Simulation summary

HSE06 gives a nanosheet of Pt<sub>3</sub>SSe<sub>5</sub> (remark: doubtful) an electron affinity of 4.05 eV.
rSCAN predicts that the neutral Mg self-interstitial (Mg<sub>i</sub>) in Mg<sub>3</sub>Sn [No. 194] (Sn-rich limit, 24-atom supercell) (remark: doubtful: it includes the strain energy of another functional's geometry) has a defect formation energy of 1.81 eV.
In the lab, MnFe2O4 (Fd-3m) shows an ordered moment of 4.6 μB (spinel, powder, for Mn, 4.2 K, mean over tetrahedral A site, about 81% Mn, rest Fe, neutron diffraction). PBE gives spinel MnFe<sub>2</sub>O<sub>4</sub> (remark: not the ground state) a largest spin moment on one atom of 3.711 μB.
PBE gives the InAl<sub>2</sub>N<sub>3</sub> (110) surface [No. 36] (4.9-Å-thick slab) a calculated band gap of 0.93 eV.
PBE predicts that a neutral vacancy on the Si sublattice (V<sub>Si</sub>) (site 2 of 2) in TaSiC<sub>2</sub> [No. 156] ((0001) biaxial strain ε = +1.5% (indexed on the ordered crystal's axes), 32 atoms per cell) has a density of states within about 0.4 eV of the Fermi level of 0.294 states/eV per atom.
r2SCAN+D3(BJ) gives a neutral vacancy on the Sb sublattice (V<sub>Sb</sub>) (site 3 of 3) in a sheet of BiSb<sub>3</sub>Se<sub>4</sub>Te<sub>2</sub> (pure-element reservoirs, 20-atom supercell) (remark: doubtful: it includes the strain energy of another functional's geometry) a defect formation energy of 2.24 eV.
rev-vdW-DF2 predicts that the ZrRuN<sub>2</sub> (11-20) surface [No. 166] (4.9-Å-thick slab) (remark: doubtful: it includes the strain energy of another functional's geometry) has a surface energy of 3.25 J/m².
PBEsol gives MgCd2ZnO4 [P3m1] a shear modulus (Hill average) of 25.10 GPa, a Young's modulus (Hill average) of 70.08 GPa, an elastic constant C11 of 140.1 GPa, an elastic constant C12 of 87.71 GPa, an elastic constant C13 of 94.71 GPa and an elastic constant C33 of 190.4 GPa.
PBE gives Hf<sub>2</sub>GeSiO<sub>8</sub> [No. 82] (remark: doubtful) a hole mass (harmonic mean over directions) of 1.470 m_e.
MS2 gives the GeSi<sub>4</sub>C (11-20) surface [No. 156] (5.4-Å-thick slab) (remark: doubtful) a work function of 5.03 eV.
As measured, HfO2 (phase not stated) has an electron affinity of 2.7 eV. LDA gives the (100) surface of HfO2 [P42/nmc] (3.6 Å film) an electron affinity of 2.69 eV.
r2SCAN+D4 gives the Li<sub>4</sub>CaMgSi<sub>2</sub> (11-20) surface [No. 160] (4.5-Å-thick slab) (remark: doubtful: it includes the strain energy of another functional's geometry) a surface energy of 0.73 J/m².